{"formula": "gadolinium niobate", "sg": "C2/c, No. 15", "xc": "r2SCAN linear response", "magnon band width W_mag (linear-response method) [meV]": 0.000, "Curie-Weiss temperature from linear response [K]": -4, "magnon velocity from linear response [km s⁻¹]": 0.10, "T_N^MFA (linear response) [K]": 3.0}